DFT results

Q: What does PBEsol ΔSCF on r2SCAN+rVV10 geometries give for an N atom (bonded to 2 H and N, and to Al of the surface) of intact adsorbed N2H4 on amorphous Al₂O₃ with 7.2 OH groups/nm² (coverage 0.90 × 10¹⁴ cm⁻²) (remark: one small patch, and a learned potential made the glass; the surface is metastable, as it has a lower form)?
A: The BE(N 1s) relative to E_vac of the surface prior to adsorption (single-line experimental calibration) is 407.02 eV.

Q: What does r2SCAN+rVV10 give for the ligand transfer F* + SiCl4 → Cl* + SiFCl3, which hands Cl to a top Si atom (originally bonded to 3 O and 1 F) on SiO₂(101) (α-cristobalite) with 4.9 F nm⁻² (surface area of 1.63 nm² per cell) (remark: not checked against measurements)?
A: The adsorption energy E_ads prior to reaction, with negative values for exothermic adsorption is -0.37 eV, the E_rxn, isolated reactants to isolated products is 0.00 eV, the energy of reaction from the isolated reactants to the adsorbed products, without desorption is -0.40 eV and the energy to desorb the gaseous product is 0.40 eV.

Q: What does LAK on r2SCAN geometries give for an In atom (bonded to 6 O at 2.05 to 2.64 Å) in amorphous In-Ga-Zn-O (In:Ga:Zn = 4:1:1) (sample 4, generated by quenching, no defect introduced) (remark: such values missed their lab check, which had only other elements; a learned potential made the glass)?
A: The ¹¹⁵In nuclear quadrupole coupling constant (C_Q) is 234 MHz.

Q: What does PBEsol on HSE06 geometries give for a Si dangling bond (backed by two Si and one O) (charge -1; at the Si/SiO2 interface at the channel's upper face; nearest its centre are Si at 0.0 Å, O at 1.7 Å and Si at 2.4 Å) in a stack of HfO₂/nitrided SiO₂/Si(001) (remark: atoms' shifts narrowly missed their lab check; one small model of the interface)?
A: The initial-state O 1s XPS shift produced by the defect at a single atomic site 3.8 Å from its center is -0.06 eV, the initial-state Si 2p XPS shift produced by the defect at a single atomic site 3.9 Å from its center is -0.32 eV, the defect-induced O 1s XPS binding energy shift in the initial-state approximation, averaged over the 2 atoms forming the lower-valued of 2 sets located 4.0 Å from the center of the defect is -0.25 eV, the defect-induced O 1s core-level binding energy shift (initial-state approximation, single atom at 4.0 Å from the defect centre, higher-valued of 2 groups there) is 0.00 eV, the initial-state Si 2p XPS shift produced by the defect at a single atomic site 4.0 Å from its center is -0.30 eV and the initial-state Si 2p XPS shift produced by the defect at a single atomic site 4.2 Å from its center is -0.28 eV.

Q: What does hybrid DFT (HSE06) give for an O vacancy near the a-Al₂O₃/c-In₂O₃(001) (bixbyite) interface (layer: amorphous Al₂O₃, distance from interface 1: 1.9 Å, bonded atoms: 3 Al) (remark: one site in one model; shallow levels aren't counted; includes a wider rearrangement of the stack; a lower structure may be missing)?
A: The most stable charge state from the valence-band maximum to the conduction-band minimum of bixbyite In₂O₃ is 2 e.

Q: What does HSE06 on r2SCAN geometries give for an O atom (bonded to 2 Ga and 2 Zn; 3.02 Å from the defect) at interstitial H (charge -1; as a hydroxyl; nearest metals Zn at 2.6 Å, Ga at 2.6 Å, In at 2.8 Å, Ga at 2.9 Å and Zn at 3.3 Å) in amorphous In-Ga-Zn oxide (In:Ga:Zn = 3:2:1) (remark: such values missed their lab check; a learned potential made the glass; metals trap two of the electrons, and in HSE06 such forms are almost never as stable as charge +1; includes a lasting rearrangement of the glass)?
A: The electric quadrupole coupling constant C_Q of the O-17 nucleus is -3.31 MHz.

Q: What does PBEsol + Boltzmann transport with electron-phonon scattering give for PtCd [P4/mmm] (remark: the same calculation in r2SCAN missed its lab check on Hall coefficients for a constant mean free path; the functionals disagree on the Hall coefficient's sign)?
A: The ordinary Hall effect (OHE) coefficient in a weak a-axis magnetic field at 295 K (negative for electrons) is -0.604 ×10⁻¹⁰ m³/C, the ordinary weak-field Hall coefficient at 295 K with the field along the c axis (negative for electron-like carriers) is 1.74 ×10⁻¹⁰ m³/C, the directional mean of the ordinary Hall coefficient for ωcτ ≪ 1 at 295 K (RH < 0 for electrons) is 0.178 ×10⁻¹⁰ m³/C and the lattice-scattering-limited Hall mobility at 295 K based on averages over directions is 5.1 cm2/V·s.

Task: estimate the DFT (r2SCAN) result for an O atom (bonded to 2 In, 1 Ga and 1 Zn; 2.57 Å from the defect) at an O vacancy holding one H (charge +1; as H on metal; the missing O was bonded to 2 In, 1 Ga and 1 Zn; nearest metals Ga at 1.8 Å, In at 2.2 Å, In at 2.6 Å, Zn at 3.6 Å and Zn at 3.7 Å) in InGaZnO₄ (amorphous, low density, 5.53 g/cm³) (remark: not checked against measurements; a learned potential made the glass; includes a lasting rearrangement of the glass; without the cell's charged background, about 0.2 eV higher per unit of positive charge; with the core hole its sign may differ).
Answer: initial-state O 1s binding energy relative to the average for oxygen in the defect-free film 0.05 eV and initial-state O 1s core-level binding energy shift relative to the same atom in the defect-free structure 0.07 eV

Q: What does r2SCAN+rVV10 give for a single Ti adatom on Ru(0001) (remark: the program warned about an electronic state)?
A: The shortest adatom–Ru bond length at the saddle point of the hop with the lowest activation energy is 2.29 Å, the Δz from the clean surface's topmost atom, at the saddle point of the hop with the lowest activation energy is 1.79 Å, the Bader charge at the saddle point for the most favorable hop is 1.12 e and the magnitude of the adatom's Hirshfeld magnetic moment (spin only) at the easiest hop's transition state is 0.00 μB.

Q: What does RPBE give for V_O defect in the interface region of GeO₂ on Ge(001) (0.6 Å into the amorphous GeO2 from interface 1, total charge 0, reaction: Ge-Ge + H2O → Ge-OH + H-Ge) (remark: one path at one site in one model; an end point may not be fully relaxed; may include a change elsewhere in the stack; not checked against measurements)?
A: The TS energy referenced to the separated reactants, neutral site and gas-phase H₂O is 1.10 eV and the EFS − E(site⁰) − E(H₂O, gas) is 0.25 eV.

Q: What does r2SCAN+rVV10 give for the reaction Si-C + H2O → Si-OH + H-C of one molecule with one Si-C bond in amorphous Si₄₆N₃₂C₂₆H₂₈ (SiCN:H, [H] = 21 at.%) (initial state with the molecule beside one typical 1.9 Å bond, which joins the target Si (neighbors: 2 N, 2 C) to the leaving C (neighbors: 2 H, 2 Si, angles to this bond 107°, 110° and 112°)) (remark: the glass is a bond-switching model; other bonds change too)?
A: The q_Bader(attacked Si) is 2.83 e, the Bader effective charge of the departing C atom is -1.36 e, the Bader charge on the O atom of the molecule is -1.42 e and the Bader effective charge of the H atom that undergoes transfer is 0.65 e.

Q: What does PBE0-D3(BJ)/SMD//B3LYP-D4 with no outer waters give for the aqueous equilibrium [Zr(OH)4(H2O)2] + HF ⇌ [ZrF(OH)3(H2O)2] + H2O (remark: not checked against measurements, and ωB97M-V/SMD's mean absolute error on binding constants is 8.1 log units)?
A: The log K at 25 °C is 11.6.